Y2PdSi [Amm2, No. 38] by PBEsol -> density of states N(E) averaged over approximately EF ± 0.2 eV 0.599 states/eV per atom, mean Fermi velocity ⟨vF⟩ 2.960 10⁵ m/s, Hill shear modulus 37.51 GPa, VRH Young's modulus 98.60 GPa, intraband plasma frequency ωp (isotropic average) 2.533 eV, ρ × λ (directional average) 27.48 10⁻¹⁶ Ω m²
SrAgZn2In [Imm2] by r2SCAN+SOC -> formation energy from the elements -0.27 eV/atom
Cd2Zn3S2Te3 [R3m, No. 160], (0001) biaxial strain, ε = +2.4% by HSE06 -> softest optical mode frequency at q = 0 (negative if unstable) 27.17 cm⁻¹
Ga2AsSb [Pmm2, No. 25] by PBEsol -> volume per atom 25.5 Å³ per atom
In2Al2As3P [R3m, No. 160] by MS1 -> formation energy from the elements -0.41 eV/atom
CdAgPO4 [I-4, No. 82] by r2SCAN+D3(BJ) -> softest optical mode frequency at q = 0 (negative if unstable) 53.12 cm⁻¹, average electronic part of the relative permittivity 3.002, orientationally averaged refractive index in the long-wavelength limit 1.733, double refraction (ne − no) -0.041
Pb4SnS3Se2 [Imm2, No. 44], (100) biaxial strain, ε = -1% by evGW@r2SCAN -> theoretical minimum direct energy gap 0.254 eV
CdZnI3Br [P1, No. 1] by LDA -> electron band mass 0.35 mₑ